Calculated properties

compound & symmetry & system & theory & remark & result \\
\hline
InVRu₂ & Fm-3m, cubic & (110)-oriented surface & r2SCAN+rVV10 & - & E_surf 2.41 J/m^2 \\
Si2BP & I-42d & - & r2SCAN+rVV10 & - & magnetization M 0.00 μB/atom \\
HfSc₂C₂I & P6₃/mmc, hexagonal & - & r²SCAN & - & incompressibility 114 GPa \\
Sc5Hf4N6 & R-3m & - & r²SCAN & - & magnetization M 0.00 μB/atom \\
Zn₂Cu₆Os₇Ru₂NiH₂ & P3m1, trigonal & no spin & r²SCAN & - & volume per atom 12.1 Å³/atom \\
BiSc3S6 & R3 & - & r²SCAN & - & incompressibility 80 GPa \\
Mg2ZnBeSe4 & I-4 & - & r²SCAN & - & incompressibility 60 GPa \\
NaSiTe₂ & P-1, triclinic & - & r2SCAN+rVV10 & - & particle elongation (Gibbs–Wulff construction) 1.07; flatness of the Wulff polyhedron 1.52; Wulff area ratio A_{hkl}/A_total for the dominant form 26 %; weighted surface energy of the Wulff shape 0.32 J/m^2; energy of formation for a particle 5 nanometres in size -0.443 eV per atom; equilibrium crystal shape (ECS) sphericity Ψ 0.86 \\
BiYLa₆O₁₂ & R-3, rhombohedral & - & evGW0 & - & calculated bandgap 4.98 eV \\
Al₇MgAg₈O₁₆ & C2/m, monoclinic & - & r²SCAN & - & volume per atom 11.1 Å³/atom \\
TaBr₃Cl & C2/m, monoclinic & - & HSE06 & - & heat of formation -1.13 eV per atom \\
PdMgSe & F-43m, cubic & - & HSE06 with spin-orbit coupling & - & energy gap Eg from HSE06 with spin-orbit interaction 0.00 eV; E_inv (HSE06, negative for inverted bands) -1.83 eV \\
Mo₅TaN₉ & Cm, monoclinic & H interstitial defect (Hᵢ) & r²SCAN & in a cell of 30 atoms & binding energy of a single interstitial H atom 1.09 eV; volume change on inserting one H atom 0.8 Å^3 \\
HgLiI₃ & P1, triclinic & - & r2SCAN+rVV10 & - & volume per atom 36.9 Å³/atom \\
Pd₁₃MgCa₂Si₂ & P4/mmm, tetragonal & (113)-oriented surface & r²SCAN & - & E_surf 1.42 J/m^2 \\
V2Cd2C & P-3m1 & - & r²SCAN & - & magnetization M 0.00 μB/atom \\